Q: What does ωB97M-V//r2SCAN+rVV10 give for the etch step (*Ge)GeF3 + HF(g) + H2O(g) → *GeH + GeF4(g) + H2O(g) (HF breaking the last Ge-Ge back bond, with H2O as the proton's relay; once the site has reacted with 2 HF) on Si0.5Ge0.5(100)-(2×1), with one H on each dimer atom (1.22 nm² cell) (remark: r2SCAN+rVV10 missed its lab check on barriers; one random arrangement of the alloy)?
A: The activation barrier (from the adsorbed state) is 2.46 eV, the transition-state energy (relative to the separated reactants) is 1.52 eV and the reverse barrier (from the adsorbed products) is 1.12 eV.

Q: What does ωB97M-V//r2SCAN+rVV10 give for the reaction O-H* + Ru(EtCp)(dmpd) → O-Ru(dmpd)* + EtCpH (Ru(EtCp)(dmpd) = (2,4-dimethylpentadienyl)(ethylcyclopentadienyl)ruthenium) on β-Si3N4(0001) with 6.0 OH and 6.0 NH per nm² (1.50 nm² cell) (remark: r2SCAN+rVV10 missed its lab check on barriers; the slab has a lower form)?
A: The activation barrier (from the adsorbed state) is 2.01 eV and the transition-state energy (relative to the separated reactants) is 0.91 eV.

Q: What does rev-vdW-DF2//r2SCAN+rVV10 give for the reaction O-WF5* + BEt3 → O-WEtF4* + BEt2F (ligand swap with a co-reactant; following O-H* + WF6 → O-WF5* + HF; the grafted W is bonded to one O of the surface) on α-cristobalite SiO2(101) with 4.9 Q3 silanols (single Si-OH) per nm² (1.63 nm² cell) (remark: not checked against measurements)?
A: The activation barrier (from the adsorbed state) is 1.31 eV, the transition-state energy (relative to the separated reactants) is 0.83 eV, the reverse barrier (from the adsorbed products) is 0.98 eV and the overall barrier (largest rise from any state to a later one, desorption included) is 1.31 eV.

Task: estimate the ωB97M-V//r2SCAN+rVV10 result for the etch step (*Ge)(*Si)SiF2 + HF(g) → (*Si)SiF3 + *GeH (HF breaking the Si-Ge back bond; once the site has reacted with 1 F2; Ge in place of one of the site's Si neighbours) on Si(100)-(2×1), with one F on each dimer atom (1.18 nm² cell) (remark: r2SCAN+rVV10 missed its lab check on barriers).
Answer: activation barrier (from the adsorbed state) 1.56 eV, transition-state energy (relative to the separated reactants) 1.21 eV, reverse barrier 2.37 eV and overall barrier (largest rise from any state to a later one) 1.56 eV